First-principles data

formula, case, theory, remark, "equilibrium coverage (200 °C, under 10 Pa of NH3) [per nm²]", "equilibrium coverage (300 °C, under 10 Pa of NH3) [per nm²]", "equilibrium coverage (400 °C, under 10 Pa of NH3) [per nm²]"
NH₃ adlayer on Si-terminated CoSi₂(111), 1.12 nm² cell, harmonic free energies on r²SCAN+rVV10//rev-vdW-DF2, "not checked against measurements; rough, and ignores reactions", 0.0, 0.0, 0.0